Simulation summary

Task: estimate the r2SCAN+rVV10 result for the band of the antisymmetric C-H stretch of CH2 bonded to C and S (mixed with the antisymmetric C-H stretch of CH3 bonded to C; one mode per cell) at the reacting site after the step EtSH → SEt* + H* (EtSH dissociates at a bond to H) on bare Co(0001) surface (0.8 nm² supercell) (remark: not checked against measurements; the product may have lower forms).
Answer: IIR per cell (E ⊥ surface) 0.3 km/mol

Task: estimate the r2SCAN meta-GGA result for C on Si's site next to Hf on Si's site in β-Si3N4 (P63/m) (net spin 1 μB at charge -1 and 0 μB at charge -2) (remark: it has rearranged away from the named sites; this method missed its lab check).
Answer: (-/2-) charge transition level above the VBM 3.28 eV and (-/2-) charge transition level below the CBM 1.71 eV

Q: What does r2SCAN on r2SCAN+rVV10 geometries give for a surface P atom (bonded to H and 3 In; 0.4 Å below the adsorbate-free surface's top heavy atom) beside the adsorbed product of the step H2 → H* + H* (H2 dissociates at a bond to H) on bare InP(110) (coverage 0.68 per nm²) (remark: the product may have lower forms)?
A: The Bader effective charge of phosphorus in the ground state is -0.17 e and the Q_Bader of P (final state, incl. core-hole charge) is -0.52 e.

Task: estimate the DD-PBE0 result for an O vacancy in amorphous In-Hf-Zn oxide (In:Hf:Zn = 3:1:2) (Fermi level at the conduction band minimum, against ½O2) (remark: a learned potential made the glass; not checked against measurements).
Answer: standard deviation of the formation energy over sites, charge state +2 0.62 eV

Task: estimate the GGA-PBEsol result for the band of the Hf-S stretch of SH bonded to Hf (mixed with the torsion of SH bonded to Hf; one mode per cell) at the reacting site after the step O-HfI3* + H2S → O-HfI2(SH)* + HI (earlier: HfI4 binds at O-H and loses I as HI) on α-cristobalite SiO₂(101) with a single-silanol density of 4.9 nm⁻² (1.6 nm² supercell) (remark: not checked against measurements; the product may have lower forms; less sure, as it couples to atoms that were held).
Answer: IIR per cell (E ⊥ surface) 0.7 km/mol

Q: What does LAK on r2SCAN geometries give for a Ga atom (bonded to 4 O; 2.50 Å from the defect) at interstitial H (charge -1; as a hydroxyl; nearest metals Ga at 2.5 Å, Ga at 2.6 Å, In at 2.9 Å, In at 3.1 Å and Ga at 3.3 Å) in amorphous In-Ga oxide (In:Ga = 1:2) (remark: such values missed their lab check; a learned potential made the glass; it may ionize in a larger cell; metals trap two of the electrons, and in HSE06 such forms are almost never as stable as charge +1)?
A: The quadrupole interaction constant C_Q of the ⁷¹Ga nucleus is 19.7 MHz.

Q: What does PBEsol ΔSCF on r2SCAN geometries give for an Al atom (bonded to 1 Cl at 2.24 Å and 8 Ti at 2.66 to 3.20 Å; bonded to the added Cl; 0.3 Å into the electrode from the electrode's outer plane) at Cl on O's site (1.9 Å into the amorphous HfO2 from the electrode's outer plane) in a stack of amorphous HfO2 between Ti3AlC(001) electrodes (remark: atoms' shifts narrowly missed their lab check; one small model of the interface; the stack's own moments are left out; the frozen core made Al's shifts 12% off in test molecules)?
A: The Al 2p XPS chemical shift from the mean line of the electrode interior in the defect-free stack is 0.40 eV, the initial-state contribution to the Al 2p core-level shift relative to the mean line position inside the electrode without the defect is 0.48 eV and the Al 2p CLS, final-state part (ref. electrode interior mean, no defect) is -0.08 eV.

Q: What does RPBE//rev-vdW-DF2 give for the reaction AlCl* → Al* + Cl* on Al/Rh-terminated RhAl(110) precovered with 4.9 AlCl per nm² (1.01 nm² surface supercell) (remark: the barrier may be too high, as the path starts above the reactants' lowest state; any barrier to entering the layer is left out)?
A: The transition-state energy relative to the gas-phase reactant is -0.34 eV.